Simulation summary

At the HSE06 on r2SCAN geometries level, a Ga atom (bonded to 5 O at 1.81 to 2.02 Å) in amorphous In-Ga-Zn oxide (In:Ga:Zn = 2:3:1) (defect-free, quenched sample 3) (remark: such values missed their lab check; a learned potential made the glass) shows a quadrupole coupling C_Q of ⁷¹Ga of -12.6 MHz.

At the HSE06 on r2SCAN geometries level, a Ga atom (bonded to 4 O at 1.83 to 1.88 Å) (the lower in coupling of 2 such) in a-Ga-Zn-O (cation ratio Ga:Zn = 1:1) (pristine structure from quench run 8) (remark: such values missed their lab check; a learned potential made the glass) shows a quadrupole coupling C_Q of ⁷¹Ga of -8.5 MHz.

At the HSE06 on r2SCAN geometries level, a Ga atom (bonded to 4 O; 3.26 Å from the defect) at an O vacancy holding two H (charge +2; as one H on metal and a hydroxyl; the missing O was bonded to 1 In, 1 Ga and 1 Zn; nearest metals Zn at 1.9 Å, Ga at 2.1 Å, In at 2.9 Å, Ga at 3.3 Å and Ga at 3.3 Å) in amorphous In-Ga-Zn-O (In:Ga:Zn = 1:2:1) (remark: such values missed their lab check; a learned potential made the glass) shows a quadrupole coupling C_Q of ⁷¹Ga of 14.9 MHz.

At the HSE06 on r2SCAN geometries level, a Ga atom (bonded to 4 O; 3.15 Å from the defect) at an O vacancy holding one H (charge +1; as H on metal; the missing O was bonded to 2 Ga and 1 Zn; nearest metals Ga at 1.6 Å, Zn at 2.4 Å, Ga at 2.4 Å, Ga at 3.1 Å and Ga at 3.1 Å) in a-Ga-Zn-O (cation ratio Ga:Zn = 2:1) (remark: such values missed their lab check; a learned potential made the glass) shows a quadrupole coupling C_Q of ⁷¹Ga of 16.6 MHz.

At the HSE06 on r2SCAN geometries level, a Ga atom (bonded to 5 O; to 4 O without the defect; 3.46 Å from the defect) at interstitial H (charge -1; as H on metal; nearest metals Zn at 1.7 Å, Zn at 1.9 Å, Zn at 2.0 Å, Zn at 3.1 Å and Zn at 3.4 Å) in amorphous In-Ga-Zn oxide (In:Ga:Zn = 1:3:6) (remark: such values missed their lab check; a learned potential made the glass; usually not the lowest form at this charge; includes a lasting rearrangement of the glass) shows a quadrupole coupling C_Q of ⁷¹Ga of -14.7 MHz.

According to r2SCAN meta-GGA, a Ga atom (bonded to 5 O at 1.87 to 2.03 Å) in amorphous In-Ga oxide (In:Ga = 1:2) (defect-free, quenched sample 7) (remark: such values missed their lab check; a learned potential made the glass) has a quadrupole coupling C_Q of ⁷¹Ga of 11.5 MHz and a field-gradient asymmetry η of 0.83.

According to HSE06 on r2SCAN geometries, a Ga atom (bonded to 4 O; 3.32 Å from the defect) at interstitial H (charge -1; as a hydroxyl; nearest metals Ga at 2.5 Å, Ga at 2.5 Å, Ga at 2.7 Å, Ga at 3.2 Å and Ga at 3.2 Å) in amorphous Ga₂O₃ (a-Ga₂O₃) (remark: such values missed their lab check; a learned potential made the glass; metals trap two of the electrons) has a quadrupole coupling C_Q of ⁷¹Ga of -12.0 MHz.

At the LAK on r2SCAN geometries level, a Ga atom (bonded to 4 O; 2.49 Å from the defect) at interstitial H (charge +1; as a hydroxyl; nearest metals Ga at 2.4 Å, Ga at 2.5 Å, Ga at 2.9 Å, Ga at 3.1 Å and Zn at 3.3 Å) in a-Ga-Zn-O (cation ratio Ga:Zn = 5:1) (remark: such values missed their lab check; a learned potential made the glass) shows a quadrupole coupling C_Q of ⁷¹Ga of -20.9 MHz.

At the HSE06 on r2SCAN geometries level, a Ga atom (neighbours O at 1.85, 1.88 and 1.89 Å; H at 1.64 Å; nearest metal Zn at 3.03 Å; 1.64 Å from the defect) at an O vacancy holding one H (charge +1; as H on metal; the missing O was bonded to 1 Ga and 3 Zn; nearest metals Ga at 1.8 Å, Zn at 2.1 Å, Zn at 2.4 Å, Zn at 2.5 Å and In at 3.2 Å) in amorphous In-Ga-Zn oxide (In:Ga:Zn = 3:2:1) (remark: such values missed their lab check; a learned potential made the glass) shows a quadrupole coupling C_Q of ⁷¹Ga of -16.4 MHz and a field-gradient asymmetry η of 0.38.

At the LAK on r2SCAN geometries level, a Ga atom (bonded to 4 O; 2.99 Å from the defect) at interstitial H (charge -1; as a hydroxyl; nearest metals Zn at 2.4 Å, Zn at 2.4 Å, Ga at 2.8 Å, In at 2.9 Å and Ga at 3.0 Å) in amorphous In-Ga-Zn-O (In:Ga:Zn = 2:1:1) (remark: such values missed their lab check; a learned potential made the glass; it may ionize in a larger cell; metals trap two of the electrons, and in HSE06 such forms are almost never as stable as charge +1) shows a quadrupole coupling C_Q of ⁷¹Ga of 22.1 MHz.

According to HSE06 on r2SCAN geometries, a Ga atom (bonded to 5 O at 1.86 to 2.13 Å) in a-Ga-Zn-O (cation ratio Ga:Zn = 1:2) (pristine structure from quench run 4) (remark: such values missed their lab check; a learned potential made the glass) has a quadrupole coupling C_Q of ⁷¹Ga of -10.8 MHz.

At the HSE06 on r2SCAN geometries level, a Ga atom (bonded to 4 O; 3.43 Å from the defect) at interstitial H (charge -1; as H on metal; nearest metals Zn at 1.6 Å, Ga at 1.8 Å, Ga at 2.4 Å, Ga at 2.8 Å and Ga at 2.9 Å) in amorphous In-Ga-Zn-O (In:Ga:Zn = 1:4:1) (remark: such values missed their lab check; a learned potential made the glass; usually not the lowest form at this charge; includes a lasting rearrangement of the glass) shows a quadrupole coupling C_Q of ⁷¹Ga of 20.2 MHz.